First-principles data

| Crystal | Space group | Case | Method | Remark | Result |
|---|---|---|---|---|---|
| Aurivillius-phase SrBi<sub>2</sub>Ta<sub>2</sub>O<sub>9</sub> | Cmc2<sub>1</sub> | Mo<sub>Ta</sub> | r²SCAN | - | nearest-neighbour Mo–O distance, charge state 0 1.77 angstrom; distance of the Mo atom from the lattice site, charge 0 0.02 angstrom; nearest-neighbour Mo–O distance, charge state -1 1.78 angstrom; distance of the Mo atom from the lattice site, charge -1 0.01 angstrom |
| anatase TiO<sub>2</sub> | I4<sub>1</sub>/amd | Mo<sub>Ti</sub> | HSE06 | - | nearest-neighbour Mo–O distance, charge state +2 1.87 angstrom; distance of the Mo atom from the lattice site, charge +2 0.00 angstrom; nearest-neighbour Mo–O distance, charge state +1 1.83 angstrom; distance of the Mo atom from the lattice site, charge +1 0.09 angstrom |
| orthorhombic PbZrO<sub>3</sub> | - | Mo<sub>Pb</sub>, on the 4h site with 8 O neighbours at a mean 2.73 Å | HSE06 | this charge state isn't settled | nearest-neighbour Mo–O distance, charge state +4 1.70 angstrom; distance of the Mo atom from the lattice site, charge +4 0.81 angstrom; nearest-neighbour Mo–O distance, charge state +3 1.70 angstrom; distance of the Mo atom from the lattice site, charge +3 0.77 angstrom; nearest-neighbour Mo–O distance, charge state +2 1.96 angstrom; distance of the Mo atom from the lattice site, charge +2 0.62 angstrom |
| ordered Mg<sub>0.5</sub>Zn<sub>0.5</sub>O | Pmc2<sub>1</sub> | Mo<sub>i</sub>, an ordered alloy | r²SCAN | this charge state isn't settled | nearest-neighbour Mo–O distance, charge state +5 1.75 angstrom; nearest-neighbour Mo–O distance, charge state +3 1.80 angstrom; nearest-neighbour Mo–O distance, charge state +2 1.92 angstrom |